{"formula": "4H-silicon carbide", "sg": "P63mc", "case": "complex of a carbon-on-silicon antisite defect and a scandium dopant on a silicon site, 4H polytype, charge -1, C1 symmetry, local vibrational mode: the 5th highest of 5, mostly of atoms other than the defect's C, in a phonon gap", "xc": "r2SCAN meta-GGA", "kinetic-energy fraction of the mode carried by the higher-contributing of 2 C atoms 1.71 Å from the defect's C": 0.36, "mode localisation by kinetic energy fraction on the more weakly participating of 2 C neighbours 1.71 Å from the defect's C": 0.28, "fraction of the mode's kinetic energy localized on the defect's C atom": 0.07}
{"formula": "wurtzite GaN", "sg": "P63mc", "case": "B on Ga's site next to Be on Ga's site, charge 0, Cs symmetry, local vibrational mode: the highest of 11, shared by the defect's Be and B", "xc": "r2SCAN meta-GGA", "squared amplitude of the normalised mass-weighted eigenvector on one N atom at a distance of 1.66 Å from the defect B": 0.03, "squared amplitude of the normalised mass-weighted eigenvector on one N atom at a distance of 1.65 Å from the defect B": 0.02, "squared amplitude of the normalised mass-weighted eigenvector on one N atom at a distance of 1.71 Å from the defect Be": 0.02, "angle between the c axis and the displacement of the defect Be atom [degrees]": 87}
{"formula": "cubic indium phosphide", "sg": "F-43m", "case": "complex of a beryllium dopant on an indium site and a silicon dopant on an indium site, charge 0, Cs symmetry, local vibrational mode: the 4th highest of 12 found about its light atoms, shared by the defect's Be and Si", "xc": "r2SCAN meta-GGA", "remark": "further local modes may be missing; the cell may be too small", "squared amplitude of the normalized mass-weighted eigenvector on a P atom 2.31 Å from the defect Be": 0.03, "tilt of the defect Si atom's oscillation direction away from ⟨111⟩ [degrees]": 2}
{"formula": "zinc-blende gallium arsenide", "case": "complex of a gallium-on-arsenic antisite defect and a silicon dopant on an arsenic site, charge -1, Cs symmetry, local vibrational mode: the 3rd highest of 3", "xc": "r2SCAN meta-GGA", "remark": "the structure may be metastable in r2SCAN", "fraction of the mode's kinetic energy localized on the defect's Si atom": 0.75, "squared amplitude of the normalized mass-weighted eigenvector on a Ga atom 2.43 Å from the defect Si": 0.12, "squared amplitude of the normalized mass-weighted eigenvector on a Ga atom 2.41 Å from the defect Si": 0.10, "tilt of the defect Si atom's oscillation direction away from ⟨110⟩ [degrees]": 6}